Calculated properties

tetragonal AlO(NO3) in I-4 by r²SCAN+rVV10 → G-modulus 20 GPa, E-modulus 48 GPa
TiIn2Sn in P-62m by DFT-r2SCAN → ΔEf -0.17 eV atom⁻¹
In3SbS4 in P1, no spin by r²SCAN+rVV10 → D_calc 5.40 g/cm^3, cohesive energy 3.38 eV atom⁻¹, N(EF) 0.029 per eV per atom
Zn2SiAs4 in I41/amd by r²SCAN+rVV10 → total magnetic moment per atom 0.00 μB per atom
monoclinic MnSnVO6 in P2/c by r²SCAN+U+rVV10 → theoretical band gap 0.43 eV
NaNiF3 in Cmcm by DFT-r2SCAN → total magnetic moment per atom 0.00 μB per atom; vs observed: NaNiF3 (phase not stated): saturation moment per atom = 0.0118 μB (in a saturating field, 77 K, weak ferromagnetic moment of canted antiferromagnet)
tetragonal Mg3VO4 in P4/mmm by r²SCAN+U → energy gain ΔE of the spin-spiral (SS) state vs. the lowest collinear state 0.0 meV per magnetic atom, deviation from collinearity of the nearest mutually rotated spins in the spin spiral 0.00 deg, spin-spiral rotation angle per unit length 0 ° per nm
orthorhombic VO(PO4) in Cmcm by DFT-r2SCAN → total magnetic moment per atom 0.00 μB per atom